First-principles data

With r²SCAN, we obtain for beryllium carbonate (BeCO$_3$) [R-3c, no. 167] a crystallographic density D$_x$ of 3.21 g/cm^3, a ΔE vs. competing phases of 272 meV/atom and a cohesive energy of 5.78 eV atom⁻¹.